First-principles data

We ran HSE06 on vanadium substituting for arsenic in α-As2Se3 (occupying 4e with 3 Se neighbours at an average 2.42 Å) and found that its distance from the V atom to its nearest neighbour, Se (charge +1) is 2.32 Å, its displacement of the V atom from the lattice site (charge +1) is 0.50 Å, its distance from the V atom to its nearest neighbour, Se (charge 0) is 2.37 Å, its displacement of the V atom from the lattice site (charge 0) is 0.17 Å, its distance from the V atom to its nearest neighbour, Se (charge -1) is 2.54 Å and its displacement of the V atom from the lattice site (charge -1) is 0.35 Å.